DFT results

hexagonal LuLaO3 (P-6m2) / DFT-PBEsol / effective mass of electrons: 0.50 m_e